First-principles data

r2SCAN+rVV10 predicts that a surface O atom (bonded to H and Si, and to Al of the adsorbate; level with the adsorbate-free surface's top heavy atom) beside intact adsorbed AlMe on (101) face of alpha-cristobalite SiO₂ carrying 4.9 hydroxyls per square nanometre as single silanols (coverage 0.61 per nm²) has a r(O-H) of 0.97 Å, a r(O-Si) of 1.66 Å and an oxygen–aluminum bond distance to the adsorbate of 2.23 Å.
DFT-PBEsol predicts that the band of the Si-H stretch of SiH2 bonded to two Si (2 modes per cell) at the reacting site after the step Si2H6(g) → Si2H5* + H* (at the two atoms of one dimer (bare Si and bare Si)) on bare silicon (001) surface with a 2×1 reconstruction (2.4 nm² cell) (remark: the product may have lower forms) has an intensity-weighted band centre (harmonic) of 2121 1/cm.